Simulation summary

1. anatase (TiO2), Ge substitutional on Ti (Ge_Ti), charge +1, spin 1/2, about Cs symmetry, nucleus: Ti with 6 O at 1.83 to 2.09 Å, 2.09 Å from the atom with the most spin: r²SCAN on HSE06 geometries (remark: in a test radical the isotropic part was over 25% off the all-electron value) isotropic ⁴⁷Ti hyperfine coupling a 4.17 MHz, axial ⁴⁷Ti hyperfine coupling b (A∥ = a + 2b) -0.21 MHz